DFT results

crystal & space group & system & theory & remark & result \\
\hline
orthorhombic-phase Hf$_{0.5}$Zr$_{0.5}$O$_{2}$ with TiN(111) top and bottom electrodes & - & Zr atom (bonded to 6 O at 2.07 to 2.31 Å and 1 F at 2.16 Å; bonded to the added F; 2.8 Å into the orthorhombic Hf0.5Zr0.5O2 from the electrode's outer plane that the polarization points towards) at interstitial F (1.1 Å outside the electrode's outer plane that the polarization points towards) in a stack & r2SCAN ΔSCF & atoms' shifts narrowly missed their lab check; one small model of the interface; the stack's own moments are left out; without the defect, a final state screened by an electron from the metal, up to 1 eV under the poorly screened one; a final state screened by an electron from the metal, up to 1 eV under the poorly screened one & XPS binding-energy shift of Zr 3d from the same atom's defect-free value 0.52 eV \\
alpha-quartz GeO2 & P3121 & vacancy of Ge, net spin 0 μB at charge -2 and 1 μB at charge -3, in a metastable form at charge -2 & DD-r2SCAN & a lower electronic state was found; one charge is never the lowest (negative U); an unsure charge correction; one vibration describes it poorly; such values missed their lab check & Huang–Rhys factor for lattice relaxation after the charge-state change -3 → -2, evaluated in charge state -2 100; effective vibrational energy ħΩ of the charge -2 state along the -2/-3 configuration coordinate 53 meV; effective vibrational energy ħΩ of the charge -3 state along the -2/-3 configuration coordinate 21 meV \\